First-principles data

Formula & Space group & Case & Functional & Remark & Result \\
\hline
TaN & P$\bar{6}$2m, no. 189 & interstitial Br diffusion, at rest Br takes a site of N and pushes that atom out & PBEsol on rescaled r²SCAN geometries & not checked against measurements; the small cell strains the interstitial, raising its energy; the small cell strains the saddle, raising its energy; a lower path may have been missed & classical migration barrier in the [001] direction (no zero-point correction) 3.61 eV; diffusion barrier along [001] with r2SCAN zero-point correction 3.60 eV \\
RuO$_2$ & P4$_2$/mnm, no. 136 & interstitial B diffusion & r2SCAN & not checked against measurements; run without spin, though r2SCAN would give the crystal moments & classical migration barrier in the [001] direction (no zero-point correction) 1.37 eV; ZPE-corrected diffusion barrier along [001] 1.32 eV \\
NbN & P$\bar{6}$m2, no. 187 & interstitial O diffusion & RPBE on rescaled r²SCAN geometries & not checked against measurements; a lower path may have been missed & classical migration barrier in the [001] direction (no zero-point correction) 3.02 eV; diffusion barrier along [001] with r2SCAN zero-point correction 2.98 eV \\
Mo$_2$C & Pbcn, no. 60 & interstitial Cl diffusion & r2SCAN & not checked against measurements; the lowest interstitial has a host atom off its site, which may take a high barrier to reach; in the undisturbed crystal it would dissolve less, bind to vacancies more strongly and perhaps move faster; the small cell strains the saddle, raising its energy; reaching this path from the most stable site may cost more & classical migration barrier in the [001] direction (no zero-point correction) 0.64 eV; ZPE-corrected diffusion barrier along [001] 0.62 eV \\